DFT results

## loss of one H atom from adsorbed CHCCHCO to the Ru(10-11) surface, leaving CCCHCO* and H*
RPBE//rev-vdW-DF2 results
activation barrier from the adsorbed reactant: 0.92 eV
energy of the transition state relative to the gas-phase reactant: -2.67 eV

## reaction MoCp(CO)(NO)* → MoCp(CO)* + NO* on Mo(321)
rev-vdW-DF2 results
remark: this method missed its lab check; the barrier may be far too high, as the path may not begin at the reactant's lowest pose
activation barrier from the adsorbed reactant: 0.64 eV